Relaxed structures from a DFT study of interstitial Zn near the interface of amorphous Al2O3 on amorphous InGa3Zn2O8

They can include metastable forms and reference structures, such as a clean host or a free molecule. Learned potentials proposed many of the starting structures, and made any amorphous part.

A periodic cell (Al52Ga30In10O158Zn21, charge +2), relaxed in r2SCAN:
271
Lattice="11 0 0 0 11 0 0 0 25.3497" pbc="T T T"
Ga 8.357 3.853 0.199
O 7.868 9.258 0.301
O 0.258 9.912 0.279
In 2.49 3.997 0.41
Zn 3.424 1.033 0.55
Zn 5.282 10.264 0.753
O 6.001 7.001 0.931
Ga 9.57 9.062 0.935
Ga 5.567 5.169 1.026
Zn 8.072 0.885 1.074
O 3.696 5.509 1.146
Ga 3.19 7.29 1.147
O 5.712 3.06 1.196
O 8.923 5.326 1.236
In 10.896 6.167 1.232
O 1.396 7.779 1.285
O 8.992 2.672 1.563
O 3.464 10.31 1.617
O 2.9 2.432 1.727
Zn 10.994 2.846 1.736
O 0.381 0.943 1.777
Zn 1.498 9.96 1.866
O 6.353 0.293 2.047
O 9.024 10.566 2.177
O 0.744 4.499 2.342
O 9.817 7.751 2.328
O 4.051 7.998 2.62
Ga 5.928 2.022 2.656
Zn 8.275 6.346 2.825
O 5.892 5.363 2.901
Ga 10.326 0.347 3.261
Zn 8.7 3.548 3.279
Ga 5.587 7.192 3.276
O 7.26 7.904 3.31
Ga 3.82 9.759 3.434
Ga 2.772 1.989 3.491
In 7.325 9.926 3.48
O 0.408 9.806 3.581
O 7.291 2.276 3.849
O 2.723 0.249 3.948
O 4.601 2.435 3.929
Ga 10.736 8.054 3.913
O 1.005 6.739 3.974
Zn 4.685 4.528 4.069
Ga 1.26 4.833 4.097
O 9.987 1.877 4.279
O 8.688 5.115 4.305
O 5.42 9.885 4.342
O 1.722 2.95 4.582
O 3.054 5.211 4.859
O 8.705 10.656 4.917
O 5.146 7.224 5.134
O 3.012 8.921 5.062
Ga 8.27 1.469 5.242
Zn 1.62 10.306 5.157
Zn 2.442 7.103 5.28
O 9.993 7.984 5.567
Ga 5.418 2.34 5.659
O 5.877 4.141 5.689
O 0.481 4.695 5.834
Zn 10.659 2.923 5.885
Ga 4.774 8.896 5.932
O 6.645 1.086 6.168
In 7.782 4.925 6.225
Zn 4.81 5.89 6.427
O 8.732 2.803 6.523
Zn 10.667 6.341 6.53
In 2.398 3.865 6.59
In 9.066 9.492 6.691
O 0.543 10.301 6.686
O 3.946 2.379 6.769
O 4.554 10.453 6.98
O 1.481 7.111 7.107
O 7.003 9.099 7.091
O 0.917 2.464 7.454
O 9.186 5.677 7.482
Ga 6.324 10.767 7.542
O 6.318 5.976 7.643
Ga 0.877 8.722 7.706
Zn 1.462 0.6 7.761
O 3.636 5.108 7.767
O 4.235 8.028 7.781
O 8.718 0.126 8.145
O 10.142 8.637 8.351
Ga 4.381 1.899 8.488
In 8.007 2.212 8.514
Ga 3.841 9.767 8.625
O 6.088 1.223 8.735
Zn 2.943 6.722 8.749
In 6.187 7.796 8.76
O 3.103 0.678 8.882
O 2.023 9.432 8.898
Ga 5.431 4.812 8.952
O 7.112 3.999 9.117
Ga 0.349 2.736 9.233
Zn 8.755 5.126 9.268
O 9.629 3.207 9.548
O 5.559 9.771 9.495
O 0.221 0.852 9.677
O 4.457 3.295 9.665
O 1.589 3.966 9.818
Ga 9.536 10.973 9.848
Ga 9.526 7.894 9.902
O 4.859 6.301 9.967
O 7.788 7.344 9.963
Zn 1.873 0.004 10.355
O 10.039 6.211 10.388
O 2.035 6.941 10.545
Zn 6.265 0.275 10.594
O 8.172 1.044 10.591
Ga 3.051 3.359 10.836
O 9.829 9.473 10.941
In 0.728 5.394 11.205
O 3.022 9.8 11.281
O 2.408 1.747 11.473
In 9.133 2.633 11.697
Zn 7.883 6.341 11.735
Ga 4.487 6.352 11.782
Ga 2.199 8.287 11.838
O 3.524 4.688 12.039
O 5.282 1.057 12.06
O 10.994 3.534 12.078
O 8.2 4.491 12.15
O 6.112 6.924 12.407
Zn 3.639 0.187 12.505
O 10.259 1.052 12.788
Ga 1.031 1.573 12.757
Ga 9.878 9.14 12.827
O 3.493 7.471 12.927
O 8.526 7.875 12.945
O 0.645 8.347 12.96
O 0.665 5.664 13.299
Ga 6.171 1.901 13.396
O 1.931 0.065 13.456
Ga 6.768 8.272 13.532
O 8.018 2.144 13.624
O 5.976 3.712 13.664
Zn 4.088 4.142 13.771
Al 7.816 4.125 13.837
O 6.59 10.069 13.752
Al 0.151 4.085 13.86
O 1.358 2.793 14.041
Al 0.722 7.096 14.263
O 9.727 10.04 14.431
Ga 9.444 0.955 14.571
O 9.53 4.059 14.61
O 7.5 5.638 14.806
Al 3.754 7.53 14.761
O 4.207 5.737 14.995
O 5.522 1.393 15.107
O 5.772 7.649 15.07
O 3.388 9.33 15.052
Al 2.012 10.496 15.094
O 2.114 6.86 15.262
O 10.355 7.303 15.326
Al 6.492 10.878 15.288
O 3.311 3.46 15.512
Al 5.875 5.829 15.62
Al 8.797 6.516 15.723
Al 1.517 2.534 15.811
O 8.08 0.407 15.901
O 10.549 1.927 15.889
O 0.856 4.327 15.877
Al 2.554 5.179 15.854
Al 9.977 9.014 15.937
O 2.33 0.96 16.026
O 0.718 9.668 16.024
O 8.287 8.235 16.08
Al 4.824 2.732 16.156
Al 9.835 3.59 16.388
O 5.842 4.167 16.476
O 5.768 9.848 16.493
Al 6.605 8.248 16.718
Al 4.102 9.394 16.684
O 8.137 2.92 16.995
O 9.028 5.223 16.961
O 4.132 7.694 17.028
O 6.7 6.418 17.195
Al 7.341 4.478 17.38
Al 8.048 1.244 17.464
O 2.666 5.344 17.607
O 4.393 1.989 17.657
Al 1.228 9.644 17.748
O 2.99 10.22 17.662
O 1.633 2.588 17.754
Al 2.777 1.053 17.887
O 10.277 9.136 18.091
O 10.412 3.502 18.188
Al 2.975 7.014 18.158
O 6.616 0.664 18.323
Al 1.281 4.365 18.315
O 1.506 7.988 18.25
O 6.916 8.604 18.439
O 9.431 0.823 18.493
Al 0.006 1.821 18.508
O 0.989 0.227 18.563
O 0.22 5.767 18.596
Al 9.555 5.114 18.925
Al 7.332 6.915 18.943
Al 10.851 7.477 18.947
O 7.522 4.894 19.106
O 9.085 6.919 19.082
Al 5.226 1.632 19.211
Al 6.465 10.136 19.343
Al 9.518 10.238 19.331
O 3.492 0.975 19.654
O 3.601 6.828 19.799
O 4.868 9.377 19.766
O 6.026 3.008 20.131
O 1.986 4.258 20.053
O 0.555 1.905 20.225
O 8.018 9.986 20.236
O 6.163 6.645 20.301
Al 1.052 0.152 20.445
O 5.847 0.553 20.625
O 9.864 4.722 20.645
Al 6.247 4.8 20.553
O 2.191 9.733 20.589
Al 3.831 10.521 20.635
O 0.266 7.529 20.681
Al 3.027 5.512 20.812
Al 4.94 7.894 20.759
O 10.501 10.336 20.764
Al 1.399 3.031 21.216
O 4.467 4.682 21.445
Al 6.663 1.922 21.465
Al 0.13 5.835 21.483
Al 1.797 8.15 21.559
O 1.868 6.241 21.913
Al 7.74 9.643 21.936
O 8.355 2.381 21.959
O 3.644 8.133 22.014
Al 8.983 4.22 22.128
O 7.283 4.871 22.054
O 6.117 9.001 22.058
O 1.093 0.404 22.243
O 2.791 2.44 22.211
O 0.489 3.944 22.382
O 3.983 10.881 22.435
Al 10.725 10.186 22.578
Al 4.204 3.406 22.663
O 9.207 9.051 22.723
O 5.718 2.518 22.849
O 9.912 6.01 22.758
O 7.274 0.146 22.871
Al 2.58 0.813 22.994
O 0.901 8.838 23.062
Al 5.546 10.519 23.253
Al 8.524 1.38 23.445
Al 6.663 5.689 23.493
Al 9.368 7.454 23.515
O 5.125 6.4 23.617
Al 4.235 7.851 23.63
O 10.031 0.507 23.876
O 9.324 3.779 23.939
O 7.708 7.04 23.968
Al 0.084 3.984 24.056
O 4.045 3.407 24.44
O 5.399 9.092 24.488
O 2.091 0.566 24.642
Al 5.756 2.522 24.733
O 2.896 7.982 24.749
O 5.121 0.747 24.757
Al 1.078 8.405 24.818
O 7.586 1.956 24.857
O 6.669 4.498 24.86
O 0.947 5.207 24.987
O 10.338 7.675 24.991
O 0.533 2.624 25.116
Al 6.781 8.015 25.122
Al 0.391 0.774 25.189

A periodic cell (Al52Ga30In10O158Zn21, charge +2), relaxed in r2SCAN:
271
Lattice="11 0 0 0 11 0 0 0 25.3497" pbc="T T T"
Ga 8.404 3.932 0.22
O 7.87 9.287 0.24
O 0.274 9.921 0.266
In 2.466 4.034 0.422
Zn 3.351 0.964 0.675
Ga 9.561 9.058 0.885
Zn 5.297 10.066 0.853
Zn 8.072 0.851 1.024
Ga 5.45 4.917 1
O 3.749 5.602 0.995
Ga 3.467 7.476 1.003
O 5.513 8.01 1.075
O 5.739 3.047 1.242
O 1.544 7.777 1.17
O 9.003 5.362 1.264
In 0.001 6.229 1.267
O 8.972 2.686 1.527
O 0.388 0.987 1.747
O 2.945 2.485 1.742
Zn 10.975 2.873 1.701
O 3.44 10.246 1.682
Zn 1.488 9.742 1.85
O 6.369 0.278 2.052
O 9.049 10.576 2.153
O 0.818 4.484 2.301
O 9.871 7.796 2.323
Ga 5.956 1.965 2.688
O 5.938 5.571 2.673
Zn 8.325 6.358 2.846
O 3.761 7.883 2.847
Ga 5.574 7.413 3.144
Ga 10.373 0.363 3.208
Zn 8.749 3.541 3.274
O 7.315 7.917 3.302
Ga 2.803 2.06 3.517
Ga 3.773 9.834 3.513
In 7.375 9.943 3.472
O 0.446 9.815 3.577
O 7.327 2.294 3.839
O 0.989 6.726 3.85
O 4.641 2.499 3.91
Ga 10.743 8.068 3.949
O 2.757 0.336 4.036
Zn 4.856 4.647 3.982
Ga 1.277 4.832 4.082
O 10.015 1.886 4.244
O 8.713 5.112 4.294
O 5.436 9.792 4.291
Zn 2.813 7.143 4.471
O 1.706 2.956 4.61
O 3.12 5.182 4.674
O 8.727 10.668 4.913
O 5.097 7.226 5.054
O 2.978 8.967 5.12
Ga 8.313 1.487 5.231
Zn 1.595 10.356 5.185
Ga 5.462 2.419 5.637
O 5.941 4.217 5.597
O 10.048 7.987 5.613
O 0.525 4.731 5.824
Zn 10.713 2.93 5.87
Ga 4.733 8.876 5.963
O 6.661 1.126 6.123
In 7.832 4.966 6.233
Zn 4.819 5.936 6.403
O 8.774 2.832 6.493
In 2.426 3.902 6.572
Zn 10.763 6.346 6.619
In 9.106 9.524 6.692
O 0.517 10.313 6.706
O 4.009 2.446 6.756
O 4.583 10.48 6.957
O 7.043 9.125 7.098
O 0.951 2.48 7.447
O 1.392 7.074 7.415
O 9.214 5.724 7.492
Ga 6.356 10.801 7.482
O 6.335 6.02 7.605
O 3.676 5.125 7.728
Zn 1.47 0.6 7.793
O 4.26 8.059 7.758
Ga 0.868 8.747 7.767
O 8.744 0.187 8.093
Ga 4.429 1.938 8.473
In 8.041 2.228 8.488
O 10.123 8.818 8.455
Ga 3.872 9.811 8.616
O 6.124 1.228 8.709
Zn 2.915 6.74 8.702
In 6.205 7.82 8.763
O 3.148 0.735 8.887
Ga 5.449 4.845 8.919
O 2.048 9.537 8.88
O 7.131 4.023 9.04
Ga 0.37 2.758 9.226
Zn 8.782 5.146 9.27
O 9.643 3.226 9.523
O 5.562 9.77 9.512
O 0.245 0.868 9.669
O 4.5 3.325 9.662
O 1.634 3.979 9.788
Ga 9.578 10.932 9.784
O 4.876 6.322 9.94
Ga 9.525 7.909 9.932
O 7.802 7.308 9.961
Zn 1.921 0.054 10.369
O 10.089 6.234 10.368
Zn 6.301 0.274 10.572
O 8.213 1.015 10.557
O 2.13 6.964 10.592
Ga 3.083 3.366 10.822
O 9.817 9.483 10.98
In 0.791 5.432 11.159
O 3.033 9.82 11.301
O 2.44 1.772 11.504
In 9.144 2.591 11.664
Zn 7.868 6.314 11.741
Ga 4.46 6.377 11.749
Ga 2.222 8.315 11.885
O 5.317 1.051 12.043
O 0.009 3.533 11.965
O 3.526 4.7 12.032
O 8.237 4.467 12.142
O 6.102 6.91 12.394
Zn 3.689 0.179 12.522
O 10.301 1.088 12.818
Ga 1.081 1.575 12.799
Ga 9.877 9.116 12.843
O 8.526 7.847 12.948
O 3.514 7.48 12.956
O 0.658 8.342 12.985
O 0.644 5.654 13.274
Ga 6.189 1.885 13.394
O 1.977 0.08 13.481
Ga 6.764 8.25 13.525
O 8.036 2.127 13.616
O 5.995 3.697 13.648
Al 0.077 4.064 13.684
Zn 4.114 4.15 13.756
Al 7.836 4.096 13.827
O 6.581 10.045 13.75
O 1.302 2.859 14.067
Al 0.729 7.069 14.268
O 9.737 10.03 14.433
Ga 9.462 0.946 14.581
O 9.568 4.037 14.592
O 7.523 5.61 14.789
Al 3.768 7.505 14.789
O 4.231 5.714 15.005
O 5.529 1.37 15.098
O 5.791 7.623 15.073
O 3.394 9.308 15.067
Al 2.028 10.481 15.114
O 2.122 6.804 15.259
O 10.365 7.286 15.328
Al 6.499 10.855 15.286
O 3.318 3.436 15.49
Al 5.902 5.793 15.611
Al 8.806 6.497 15.723
Al 1.492 2.516 15.835
O 8.089 0.377 15.897
O 10.572 1.901 15.895
Al 2.585 5.141 15.876
Al 9.984 8.999 15.944
O 2.334 0.955 16.026
O 0.723 9.654 16.026
Al 4.826 2.707 16.148
O 0.892 4.286 16.121
O 8.296 8.219 16.072
Al 9.89 3.577 16.387
O 5.864 4.129 16.465
O 5.779 9.828 16.502
Al 6.617 8.223 16.708
Al 4.111 9.378 16.699
O 8.168 2.882 16.94
O 9.056 5.19 16.937
O 4.142 7.674 17.022
O 6.742 6.378 17.172
Al 7.38 4.424 17.354
Al 8.064 1.222 17.456
O 2.732 5.32 17.62
O 4.395 1.964 17.651
O 2.984 10.204 17.657
O 1.636 2.525 17.799
Al 1.225 9.619 17.752
Al 2.773 1.031 17.898
O 10.271 9.104 18.081
O 10.393 3.457 18.215
Al 1.283 4.343 18.22
Al 2.984 6.988 18.157
O 1.509 7.96 18.236
O 6.628 0.657 18.329
O 6.931 8.56 18.434
O 9.437 0.796 18.492
Al 0.011 1.794 18.538
O 0.981 0.186 18.588
O 0.229 5.729 18.605
Al 9.565 5.056 18.931
Al 7.348 6.859 18.9
Al 10.853 7.438 18.931
O 7.585 4.777 19.088
O 9.089 6.87 19.069
Al 5.213 1.596 19.202
Al 6.473 10.097 19.321
Al 9.519 10.211 19.329
O 3.492 0.956 19.66
O 4.867 9.353 19.725
O 3.583 6.799 19.795
O 2.011 4.234 20.041
O 6.095 6.48 20.118
O 5.992 2.963 20.18
O 8.015 10.01 20.235
O 0.554 1.874 20.257
Al 1.054 0.121 20.46
Al 6.275 4.743 20.53
O 5.809 0.494 20.615
O 2.216 9.732 20.615
Al 3.87 10.502 20.645
O 9.846 4.715 20.666
O 0.272 7.512 20.661
Al 5.005 7.825 20.672
Al 3.03 5.487 20.821
O 10.505 10.294 20.759
Al 1.392 3.04 21.204
Al 6.667 1.836 21.453
Al 0.126 5.833 21.478
Al 1.818 8.124 21.529
O 4.478 4.701 21.559
O 6.292 8.513 21.826
O 1.867 6.232 21.913
O 3.69 8.098 21.933
Al 7.672 9.534 21.909
O 8.31 2.401 21.98
O 7.236 4.907 22.104
Al 8.962 4.26 22.151
O 1.054 0.373 22.268
O 2.757 2.442 22.259
O 0.486 3.957 22.375
O 3.974 10.921 22.466
Al 10.694 10.149 22.567
Al 4.2 3.359 22.684
O 9.175 9.043 22.736
O 7.221 0.131 22.798
O 9.895 6.022 22.751
O 5.634 2.285 22.877
Al 2.527 0.806 23.003
O 0.889 8.81 23.024
Al 5.481 0.015 23.426
Al 8.507 1.357 23.43
Al 6.694 5.795 23.541
Al 4.351 8.137 23.517
Al 9.399 7.463 23.554
O 10.002 0.503 23.89
O 9.316 3.811 23.951
Al 0.086 4.006 24.045
O 5.349 6.784 24.012
O 7.803 7.018 24.16
O 5.501 9.389 24.214
O 4.136 3.514 24.462
O 2.096 0.582 24.664
O 3.002 8.219 24.655
O 7.546 1.937 24.825
Al 5.755 2.534 24.794
Al 1.145 8.433 24.769
O 6.67 4.56 24.902
O 5.058 0.849 24.967
O 0.953 5.23 24.969
O 10.402 7.688 24.997
Al 6.651 8.137 24.987
O 0.542 2.641 25.092
Al 0.389 0.775 25.196

A periodic cell (Al52Ga30In10O158Zn21, charge +2), relaxed in r2SCAN:
271
Lattice="11 0 0 0 11 0 0 0 25.3497" pbc="T T T"
O 7.902 9.374 0.185
Ga 8.419 3.93 0.256
O 0.274 9.917 0.272
In 2.451 4.028 0.423
Zn 3.325 0.98 0.676
Zn 7.882 0.408 0.765
Zn 5.17 10.028 0.846
Ga 9.592 9.04 0.904
Ga 5.448 4.896 0.996
O 3.75 5.592 0.985
Ga 3.455 7.455 1.002
O 5.537 8.027 1.07
O 5.738 3.028 1.244
O 8.988 5.427 1.216
O 1.539 7.767 1.165
In 10.998 6.219 1.268
O 8.99 2.733 1.552
O 0.379 0.985 1.743
O 2.936 2.489 1.749
Zn 10.954 2.876 1.697
O 3.391 10.261 1.709
Zn 1.468 9.737 1.866
O 6.307 0.201 2.051
O 9.023 10.537 2.155
O 0.832 4.481 2.292
O 9.873 7.786 2.33
Ga 5.996 1.921 2.663
O 5.932 5.561 2.665
Zn 8.318 6.335 2.844
O 3.769 7.883 2.833
Ga 10.337 0.37 3.178
Ga 5.573 7.398 3.154
Zn 8.735 3.509 3.293
O 7.312 7.905 3.298
Ga 2.813 2.05 3.522
Ga 3.763 9.836 3.534
In 7.358 9.931 3.508
O 0.423 9.818 3.578
O 0.99 6.722 3.847
O 7.316 2.249 3.863
O 4.66 2.468 3.886
Zn 4.858 4.607 3.964
Ga 10.741 8.063 3.959
O 2.755 0.335 4.066
Ga 1.282 4.823 4.077
O 10.008 1.862 4.26
O 8.694 5.092 4.295
O 5.421 9.78 4.32
Zn 2.818 7.129 4.459
O 1.709 2.949 4.607
O 3.126 5.168 4.657
O 8.716 10.643 4.934
O 5.081 7.214 5.054
O 2.959 8.953 5.119
Zn 1.57 10.349 5.184
Ga 8.317 1.461 5.254
Ga 5.47 2.391 5.618
O 5.936 4.196 5.588
O 10.047 7.971 5.621
O 0.525 4.72 5.816
Zn 10.707 2.923 5.87
Ga 4.71 8.857 5.977
O 6.663 1.108 6.148
In 7.826 4.948 6.237
Zn 4.817 5.902 6.387
O 8.772 2.819 6.502
In 2.425 3.878 6.564
Zn 10.761 6.327 6.625
O 4.014 2.426 6.742
In 9.101 9.501 6.706
O 0.511 10.295 6.719
O 4.577 10.462 6.973
O 7.04 9.102 7.114
O 0.944 2.468 7.447
O 1.382 7.056 7.43
O 9.21 5.708 7.494
Ga 6.352 10.779 7.498
O 6.324 6.001 7.599
O 3.67 5.104 7.72
Zn 1.463 0.589 7.794
O 4.25 8.043 7.763
Ga 0.863 8.731 7.779
O 8.733 0.171 8.1
Ga 4.422 1.917 8.461
In 8.028 2.211 8.494
O 10.118 8.805 8.469
Ga 3.865 9.793 8.63
O 6.113 1.207 8.723
Zn 2.913 6.718 8.701
In 6.197 7.797 8.766
O 3.136 0.722 8.886
Ga 5.439 4.825 8.914
O 2.042 9.514 8.897
O 7.123 4.008 9.041
Ga 0.359 2.745 9.227
Zn 8.777 5.134 9.274
O 9.633 3.211 9.527
O 5.555 9.747 9.525
O 0.235 0.854 9.673
O 4.488 3.305 9.652
O 1.626 3.963 9.791
Ga 9.568 10.917 9.79
O 4.869 6.301 9.935
Ga 9.518 7.891 9.942
O 7.799 7.275 9.96
Zn 1.912 0.041 10.372
O 10.096 6.219 10.367
Zn 6.29 0.258 10.581
O 8.204 1.001 10.564
O 2.148 6.942 10.607
Ga 3.078 3.346 10.819
O 9.8 9.467 10.988
In 0.793 5.416 11.164
O 3.026 9.809 11.309
O 2.43 1.756 11.508
In 9.134 2.579 11.667
Zn 7.843 6.297 11.745
Ga 4.433 6.367 11.742
Ga 2.213 8.306 11.892
O -0.001 3.519 11.97
O 3.515 4.681 12.03
O 5.305 1.04 12.05
O 8.223 4.454 12.145
O 6.078 6.903 12.388
Zn 3.677 0.169 12.53
O 10.288 1.076 12.823
Ga 1.068 1.563 12.801
Ga 9.861 9.099 12.849
O 3.499 7.467 12.966
O 8.507 7.831 12.952
O 0.645 8.328 12.987
O 0.641 5.639 13.279
Ga 6.177 1.874 13.4
O 1.963 0.067 13.486
Ga 6.744 8.236 13.524
O 8.024 2.115 13.621
O 5.983 3.686 13.656
Al 0.067 4.051 13.689
Zn 4.101 4.14 13.758
Al 7.825 4.083 13.832
O 6.567 10.032 13.754
O 1.292 2.845 14.071
Al 0.72 7.056 14.27
O 9.724 10.016 14.437
Ga 9.451 0.933 14.584
O 9.557 4.028 14.596
O 7.511 5.597 14.792
Al 3.756 7.492 14.797
O 4.217 5.7 15.011
O 5.517 1.357 15.104
O 5.779 7.609 15.077
O 3.383 9.296 15.073
Al 2.016 10.468 15.118
O 2.109 6.793 15.268
O 10.354 7.273 15.327
Al 6.487 10.841 15.29
O 3.306 3.424 15.495
Al 5.889 5.779 15.615
Al 8.796 6.484 15.723
Al 1.481 2.504 15.839
O 8.077 0.365 15.901
O 10.56 1.889 15.9
Al 2.572 5.128 15.88
Al 9.973 8.985 15.946
O 2.322 0.942 16.032
O 0.712 9.64 16.03
O 0.878 4.274 16.123
O 8.286 8.204 16.078
Al 4.813 2.695 16.152
Al 9.881 3.568 16.39
O 5.852 4.116 16.471
O 5.769 9.815 16.507
Al 6.606 8.208 16.71
Al 4.1 9.366 16.704
O 8.158 2.872 16.944
O 9.045 5.18 16.942
O 4.128 7.661 17.026
O 6.729 6.363 17.177
Al 7.369 4.413 17.359
Al 8.052 1.213 17.458
O 2.719 5.307 17.625
O 4.382 1.954 17.657
O 2.973 10.193 17.663
O 1.624 2.515 17.802
Al 1.213 9.605 17.757
Al 2.76 1.02 17.901
O 10.262 9.092 18.086
O 10.382 3.448 18.221
Al 1.272 4.331 18.227
Al 2.973 6.975 18.162
O 1.498 7.948 18.248
O 6.616 0.648 18.332
O 6.918 8.546 18.437
O 9.426 0.787 18.494
Al 0 1.784 18.54
O 0.969 0.175 18.59
O 0.219 5.717 18.614
Al 9.553 5.046 18.938
Al 7.336 6.845 18.904
Al 10.841 7.426 18.941
O 7.573 4.765 19.095
O 9.078 6.859 19.074
Al 5.2 1.586 19.207
Al 6.46 10.084 19.319
Al 9.51 10.202 19.329
O 3.477 0.945 19.666
O 4.854 9.34 19.725
O 3.574 6.784 19.8
O 2.004 4.221 20.046
O 6.086 6.468 20.126
O 5.985 2.948 20.192
O 8.005 10 20.23
O 0.544 1.865 20.259
Al 1.045 0.112 20.46
Al 6.266 4.732 20.543
O 5.795 0.478 20.615
O 2.203 9.718 20.616
Al 3.856 10.487 20.645
O 9.83 4.714 20.675
O 0.256 7.498 20.674
Al 4.996 7.814 20.673
Al 3.023 5.473 20.828
O 10.495 10.286 20.76
Al 1.385 3.027 21.208
Al 6.666 1.811 21.453
Al 0.116 5.817 21.491
Al 1.808 8.111 21.532
O 4.472 4.684 21.565
O 6.283 8.509 21.828
O 1.86 6.221 21.918
O 3.681 8.088 21.935
Al 7.665 9.532 21.905
O 8.301 2.405 21.971
O 7.228 4.909 22.12
Al 8.947 4.25 22.157
O 1.045 0.366 22.266
O 2.75 2.435 22.27
O 0.474 3.949 22.373
O 3.96 10.91 22.464
Al 10.686 10.143 22.567
Al 4.199 3.344 22.693
O 9.169 9.034 22.731
O 7.224 0.136 22.784
O 9.886 5.998 22.779
O 5.624 2.247 22.883
Al 2.515 0.796 23.006
O 0.884 8.803 23.028
Al 5.472 0.038 23.41
Al 8.521 1.387 23.432
Al 4.356 8.139 23.512
Al 6.699 5.8 23.563
Al 9.399 7.459 23.556
O 9.998 0.497 23.891
O 9.3 3.754 23.956
Al 0.073 3.997 24.045
O 5.347 6.785 24.015
O 7.798 7.045 24.178
O 5.501 9.403 24.204
O 4.142 3.504 24.47
O 2.086 0.563 24.665
O 3.013 8.231 24.663
O 7.534 1.861 24.846
Al 5.758 2.514 24.808
Al 1.148 8.436 24.772
O 6.681 4.543 24.907
O 5.037 0.836 24.974
O 0.941 5.227 24.961
O 10.395 7.696 25
Al 6.652 8.174 24.981
O 0.557 2.638 25.086
Al 0.379 0.775 25.203
